transition-state theory on optB88-vdW//r²SCAN+rVV10 (no better than guessing on published processes) run on bare W(110) versus amorphous SiO2 with 4.1 OH per nm², initial uptake of HfCl4 after the inhibitor N,N-dimethylaniline (100 Pa; a full layer wherever it stays), precursor at 10 Pa (remark: r2SCAN+rVV10 missed its lab check on sticking probabilities; first steps on ideal surfaces, not a film's selectivity; one patch of a glass that a learned potential made; the limits are for a further step that takes 1 s or no time; the slab has a lower form; this approach missed its lab check on selectivity; uptake on W(110) may be too low) finished: lower limit of log10 r_uptake(W(110)) − log10 r_uptake(SiO2) at 150 °C = -9.3, lower limit of log10 r_uptake(W(110)) − log10 r_uptake(SiO2) at 250 °C = -10.9, lower limit of log10 r_uptake(W(110)) − log10 r_uptake(SiO2) at 350 °C = -12.0, log10(uptake rate on W(110) / uptake rate on SiO2) at 150 °C, upper limit = 0.0, log10(uptake rate on W(110) / uptake rate on SiO2) at 250 °C, upper limit = 0.0, log10(uptake rate on W(110) / uptake rate on SiO2) at 350 °C, upper limit = -0.1